According to LDA, NbRu (space group P-6m2) has a calculated band gap of 0.00 eV.
According to PBE, CaNiPI (space group R3m) has an E_f of -0.77 eV/atom.
At the PBE0 level, cubic KNbO3 (on the lattice of AgNbO3) shows a calculated band gap of 3.66 eV.
At the PET-OMAD-S (machine-learned potential) level, GaAlSb2 (space group Cm) (+3.6% uniaxial strain along [100]) shows a strain energy of 9.234 meV/atom and a stress along the uniaxial loading direction (positive for tension) of 2.846 GPa.
According to AM05, Sr3GeS (space group P3m1) (+3% biaxial strain in the (0001) plane) has a calculated E_g (direct) of 0.687 eV.
At the rev-vdW-DF2 level, Al4PBi2Sb (space group Pmm2) (remark: doubtful: the gap is so narrow that the bands may be inverted) shows an electron effective mass m* of 0.03 m_e.
At the PET-MAD-S 1.6 (machine-learned potential) level, Cd2TeSe (space group Cm) (+3% uniaxial strain along [010]) shows a strain energy of 3.220 meV/atom and a stress along the uniaxial loading direction (positive for tension) of 1.099 GPa.
According to PBEsol, SiGe (space group I-4m2) has an average DOS within approximately ±0.2 eV of the Fermi level of 0.371 states/eV per atom and a mean magnitude of the group velocity on the Fermi surface of 13.41 10⁵ m/s.
According to PET-OMAD-S (machine-learned potential), SnGeSi4N8 (space group Pm) (+1.2% uniaxial strain along [100]) has a cell volume per atom of 11.7 A^3/atom.
According to PBEsol, TaNbO5 (space group P2/m) (-1% biaxial strain in the (100) plane) has a m_h* (harmonic average over directions) of 1.698 m_e, a strain energy of 2.683 meV/atom and a mean biaxial stress (tension positive) of -3.219 GPa.
At the PET-MAD-S 1.6 (machine-learned potential) level, InYAl2N4 (space group P3m1) shows a K_0 of 154 GPa.
At the LDA level, AgZn2InSe4 (space group Pm) (-3.6% biaxial strain in the (001) plane, other dimensions held) shows a strain energy of 31.42 meV/atom and a mean biaxial stress (tension positive) of -6.075 GPa.
At the r2SCAN level, Zr2WMo3N6 (space group P3m1) (-2% biaxial strain in the (11-20) plane) shows a cell volume per atom of 10.5 A^3/atom.
According to PBE, AuAg2In (space group P3m1) (+2.4% biaxial strain in the (11-20) plane) has a cell volume per atom of 19.7 A^3/atom.
According to PBEsol, CoAg (space group P-6m2) (-1% biaxial strain in the (11-20) plane) has a calculated band gap of 0.00 eV.
According to r2SCAN, MnSO3F (space group P21/c) has a maximum site-projected spin moment of 4.410 μB.